Simulation summary

tetragonal HfTi3As2 [I4mm] was studied in DFT-r2SCAN, where its E_ads(H) − E_ads(OH) (r²SCAN) equals 1.40 eV.
a hexagonal SrMg5(10-11) slab [P6/mmm] was studied in DFT-r2SCAN, where its surface formation energy equals 0.8 J m-2.
a NaScSi2O6 pyroxene(2 2 -1) slab was studied in DFT-r2SCAN, where its surface formation energy equals 1.2 J m-2.
When Cu2MgSn3S8 (cubic, Fd-3m) is measured, the band gap is 1.65 eV (powder). Cu2MgSn3S8 [R-3m] was studied in r2SCAN+rVV10, where its computed band gap E_g equals 0.8 eV.
Within DFT-r2SCAN, NdCoGa [Pnma] (no spin) is found to have a density of 8.13 g/cm3 and a DOS at the Fermi level of 0.634 per eV per atom.
TiRu4Al3 [I4/mmm] was studied in DFT-r2SCAN, where its atomic volume equals 14 Å³/atom.
La3NiIr2 [Cmcm] was studied in DFT-r2SCAN, where its computed band gap E_g equals 0.0 eV.
Within DFT-r2SCAN, the point defect C_i in monoclinic FeCo4Ga [C2/m] is found to have a single-atom carbon binding energy in the host of -1.90 eV, an excess volume of the cell with one added C atom over the pristine cell of 7.1 Å³ and a net spin moment change of the simulation cell after inserting one carbon atom of -2.56 Bohr magnetons.
a trigonal Sr2PdIn6(20-21) slab [P-3m1] was studied in DFT-r2SCAN, where its surface formation energy equals 0.6 J m-2.
an orthorhombic CdZn4TeSe4(0 1 0) slab [Imm2] was studied in DFT-r2SCAN, where its surface formation energy equals 0.3 J m-2.
orthorhombic Ni3RhSi2 [Pmc21] was studied in DFT-r2SCAN, where its total magnetic moment per atom equals 0.0 μB/atom.
The point defect V_N^{0} in cubic Hf3ZrN4 [Pm-3m] (N-rich) was studied in DFT-r2SCAN, where its formation enthalpy equals 3.3 eV.